When an O vacancy with added 2 H (charge +4; 6.8 Å into the amorphous In3GaZn2O8 from the interface; nearest its centre are O at 1.4 Å, In at 2.0 Å and In at 2.0 Å) in a stack of amorphous Al2O3 on amorphous In3GaZn2O8 is calculated with PBEsol on HSE06 geometries (remark: atoms' shifts narrowly missed their lab check; one small model of the interface; includes a wider rearrangement of the stack; an unsure alignment; the passivant doesn't stay bonded at the defect; the defect has rebonded away from its first site), the defect-induced initial-state Ga 2p core-level shift for one atom 5.6 Å from the defect center is 0.14 eV.